Calculated properties

Crystal; Symmetry; System; Method; Remark; Result; observed
Fe7Co4Ni3; P4/mmm; at 4 gigapascals; DFT (PBEsol); -; "lattice constant a 2.838 Å; lattice constant c 18.77 Å; density 8.816 g/cm³; mean distance to the nearest neighbour 2.410 Å; shortest distance from Fe to its first shell of neighbours 2.405 Å; longest distance from Fe to its first shell of neighbours 2.838 Å"; -
TiHfCN; I-4m2; -; SevenNet-0 (machine-learned potential); -; "shear modulus (Hill average) 141.1 GPa; Young's modulus (Hill average) 359.9 GPa; elastic constant C11 551.0 GPa; elastic constant C12 143.1 GPa; elastic constant C13 117.3 GPa; elastic constant C33 547.3 GPa"; -
Li4GaH4; I4/m; -; DFT (PBEsol); -; "density 1.937 g/cm³; mean distance to the nearest neighbour 1.962 Å; lattice constant a 6.750 Å; lattice constant c 3.821 Å; mean distance from the Ga site to its 4 nearest neighbours 2.334 Å"; -
MnNiAs; Pnma; -; DFT (PBE); -; "lattice constant a 6.047 Å; lattice constant b 3.801 Å; lattice constant c 7.011 Å"; -
Al4P2AsSb; Pmm2; -; GFN1-xTB (tight binding); without LO-TO splitting; top optical phonon 416 cm-1; -
Rb2WCl6; Fm-3m; -; rev-vdW-DF2; -; density of states within about 0.2 eV of the Fermi level 1.167 states/eV per atom; -
AlNO4; P3221; -; DFT (PBEsol); -; "shear modulus (Hill average) 36.59 GPa; Young's modulus (Hill average) 94.84 GPa; elastic constant C11 104.9 GPa; elastic constant C12 50.07 GPa; elastic constant C13 51.50 GPa"; -
AgCu2Al; F-43m; at 6 gigapascals; DFT (PBE); -; "lattice constant a 5.995 Å; density 8.075 g/cm³; mean distance to the nearest neighbour 2.596 Å; shortest distance from Al to its first shell of neighbours 2.596 Å; longest distance from Al to its first shell of neighbours 2.596 Å; change in volume -4.391 %"; -
NiS2O5; C2/c; -; r2SCAN meta-GGA; -; net moment 0.0 μB/atom; -
spinel trihafnium tetranitride; -; -; DFT (PBEsol); without LO-TO splitting; top optical phonon 814 cm-1; -
Mg2Sn3O5; R3m; -; DFT (PBEsol); -; density of states within about 0.2 eV of the Fermi level 0.111 states/eV per atom; -
gamma-phosphorus(V) nitride; -; under biaxial strain of -3.6% in the (001) plane; DFT-LDA; -; static permittivity 10; P3N5 (amorphous): static permittivity 4.4 (film, 298 K, plasma-deposited, independent of frequency)
B2 ruthenium monosilicide; -; -; rSCAN; -; density of states within about 0.2 eV of the Fermi level 0.115 states/eV per atom; -
Ag2InScO4; P-3m1; +2% biaxial strain in the (0001) plane; PET-MAD-S 1.6 (machine-learned potential); -; volume 15 Å³/atom; -
Ga2PAs; R3m; -; SevenNet-0 (machine-learned potential); -; "shear modulus (Hill average) 28.47 GPa; Young's modulus (Hill average) 74.61 GPa; elastic constant C11 104.9 GPa; elastic constant C12 46.82 GPa; elastic constant C13 43.15 GPa; elastic constant C33 114.5 GPa"; -
AgCl; F-43m; -; rev-vdW-DF2; -; "shear modulus (Hill average) 0.49 GPa; Young's modulus (Hill average) 1.47 GPa; elastic constant C11 33.82 GPa; elastic constant C12 33.49 GPa; elastic constant C44 0.99 GPa"; "AgCl (Fm-3m): Young's modulus 20 GPa; AgCl (rocksalt, Fm-3m): shear modulus 8.1 GPa"
Au2AgSn3; P-3m1; -; MACE-MPA-0 (machine-learned potential); -; lowest optical phonon at the zone centre (negative if imaginary) 23.33 cm⁻¹; -
InGaS2; P-6m2; -; PET-OMat-S+D3(BJ) (machine-learned potential); -; "shear modulus (Hill average) 18.15 GPa; Young's modulus (Hill average) 45.87 GPa; elastic constant C11 87.86 GPa; elastic constant C12 26.69 GPa; elastic constant C13 11.66 GPa; elastic constant C33 41.08 GPa"; -
In2AlAs2Sb; P3m1; at 2 gigapascals; PET-MAD-S 1.6 (machine-learned potential); -; lowest optical phonon at the zone centre (negative if imaginary) 33.31 cm⁻¹; -
AlBN2; Cm; -; PBE+D3(BJ); -; "lattice constant a 18.14 Å; lattice constant b 2.545 Å; lattice constant c 5.209 Å; density 2.751 g/cm³; mean distance to the nearest neighbour 1.622 Å; β of the conventional cell 97.73 °"; -
WMoSSe3; P3m1; -; GW (G₀W₀@PBE); -; calculated band gap 1.1 eV; -
VSe2 (vanadium(IV) selenide); P-3m1; +2.25% [11-20]/[1-100] shear strain; PBE+D3(BJ); -; "mean distance to the nearest neighbour 2.462 Å; shortest distance from Se to its first shell of neighbours 2.462 Å; longest distance from Se to its first shell of neighbours 2.480 Å"; -
DyBi2O4Br; P4/mmm; -; rSCAN; -; largest spin moment on one atom 4.850 μB; -
Ga5As4Sb; I-4m2; -; PET-OMAD-S (machine-learned potential); -; "shear modulus (Hill average) 35.29 GPa; Young's modulus (Hill average) 88.21 GPa; elastic constant C11 112.3 GPa; elastic constant C12 21.02 GPa; elastic constant C13 42.93 GPa; elastic constant C33 90.69 GPa"; -